Calculated properties

At the DFT (LDA) level, wz-AlN:Zn,Ti with 16.7% Zn and 16.7% Ti as percentages of all cation sites ((0001) film at -1% biaxial strain, one quasi-random Al32Zn8Ti8N48 cell) (remark: not checked against measurements) shows a basal-plane static dielectric constant at fixed strain of 10.21 and an ε33^S (static) of 12.46. According to B2GP-PLYP-D3(BJ)//ωB97X-D3(BJ), NCO⁻ formation from Hf(NCO)3 by gas-phase DEA with loss of neutral Hf(NCO)2 (remark: not checked against measurements) has a thermodynamic threshold energy at 0 K of 1.85 eV. According to RPBE, intergranular nickel vacancy transport in CsCl-type NiAl along the Σ3 (112)[1-10] symmetrical tilt boundary (remark: not checked against measurements; may depend on the cell's width) has a segregation energy relative to the same defect in bulk NiAl (negative = favourable) of -0.01 eV. At the r²SCAN+rVV10 with PBEsol's Born charges and ε∞ level, the Ruddlesden-Popper phase Ca3Sn2O7 (stress-free, space group Cmc21, the ideal Ruddlesden-Popper cell's axes a ≤ b, single domain at 0 K and fixed strain) (remark: not checked against measurements) shows a differential permittivity along c averaged over fields from −1 to +1 MV/cm of 13.4, an induced dipole moment per unit volume along c in a 1 MV/cm field of 1.09 μC cm⁻² and an energy-storage density W at E = 1 MV/cm (E ∥ c) of 0.55 J/cm³. According to DFT-HSE06, arsenic at an interstitial site in Ge4Se3S [P-1] (an ordered alloy) (remark: a lower state may be missing; this method missed its lab check) has a (+1/−1) charge transition level above the VBM of 0.27 eV and a (+1/−1) charge transition level below the CBM of 1.20 eV. According to optB88-vdW//rev-vdW-DF2, delta′-niobium(III) nitride (remark: not checked against measurements) has a harmonic formation enthalpy at 298 K relative to solid Nb and gaseous N2 at 1 bar of -1.295 eV atom⁻¹. At the ωB97M-V/SMD//B3LYP-D4 level, the third transition state in the aqueous cleavage of the Si-O bond of SiF3-OSi(NH2)3 (a cluster model of silicon oxynitride) by HF2⁻ (3 further explicit waters, etchant at 1 mol/L, associative path; at this point: 3 H transfers) shows a Si(central)–O(leaving) Wiberg index of 0.54, an IAO charge on the central Si atom of 1.95 e and a charge of the departing O atom in the intrinsic atomic orbital basis of -1.03 e. At the ωB97X-D3(BJ) level, the transition state for the gas-phase protolysis reaction SiCl(CH3)3 + CH3OH → Si(CH3)3(OCH3) + HCl (singlet path) shows an imaginary frequency magnitude of 167 cm⁻¹ and a Hirshfeld fragment charge (first reactant) of -0.21 e. According to DFT-r2SCAN, hcp Ru(0001) on both sides of 28.1 O atoms per nm² (listed from the bottom up, close-packed rows parallel) (remark: an idealized interface; a lower structure may exist) has an areal Bader charge density of the O of -22.0 e/nm². According to PBE0-D3(BJ)//ωB97X-D3(BJ), the product complex of the gas-phase ligand exchange NbBr5 + Zn(C2H5)2 → Nb(C2H5)Br4 + Zn(C2H5)Br (singlet) (remark: not checked against measurements) has a ΔH(298 K) relative to separated reactants of -117.8 kJ mol⁻¹. According to RPBE//r²SCAN+rVV10, the reaction Hf(py)2* + 4 F* → HfF4(py)2(g) (py = pyridine) at the added Hf atom (originally bonded to 6 F) on HfF4(100) with a single extra HfF4 formula unit (1.52 nm² cell) (remark: not checked against measurements) has a ΔE_des of the etch product of -0.28 eV. At the r²SCAN on r²SCAN+rVV10 geometries level, a free-standing (111) film of 5 cation layers cut from monoclinic (P21/c) Hf0.5Zr0.5O2 (Hf and Zr in alternate planes, with 3 NH3 taken up on each face per 49 Å² cell) (remark: not checked against measurements) shows a surface energy σ (mean of both faces, relative to the crystal and free NH3 at 0 K) of 0.5 J/m2, an E_rel w.r.t. monoclinic P21/c bulk and NH3(g) at 0 K of 139.3 meV per cation and a reaction energy per NH3 taken up by the bare film (negative if exothermic) of -0.973 eV. At the r²SCAN-D4//ωB97X-D3(BJ) level, the gas-phase dissociative ionization e⁻ + Ru(OAc) → Ru + OAc⁺ (rearranged) + 2 e⁻ (remark: not checked against measurements; an atom's spin-orbit lowering may be too small) shows a thermodynamic threshold energy at 0 K of 11.35 eV. According to DFT-r2SCAN, interstitial H in amorphous In-Ga oxide (In:Ga = 2:1) (remark: a learned potential made the glass; not checked against measurements) has a standard deviation among sites of the lowest single-hop oxygen-to-oxygen proton hopping barrier, charge state +1 of 0.26 eV. According to DFT-r2SCAN, an O2 molecule at an interstitial site in amorphous InGaZnO with an In:Ga:Zn ratio of 1:1:2 (charge 0, as a triplet O2 molecule, with O bonded to no metal, and O bonded to no metal) (remark: a learned potential made the glass) has an O–O bond distance of 1.216 Å, a highest harmonic vibrational frequency of the defect atoms (host fixed) of 1494 cm⁻¹ and an average partial charge of that oxygen from Bader analysis of -0.07 e. According to rev-vdW-DF2, CH3CHO on the Si-terminated IrSi(011) surface (axes b < a < c) (remark: this method missed its lab check on binding energies) has a harmonic ΔG_ads at 200 °C, 10 Pa of -0.26 eV, a harmonic ΔG_ads at 300 °C, 10 Pa of 0.02 eV and a harmonic ΔG_ads at 400 °C, 10 Pa of 0.30 eV.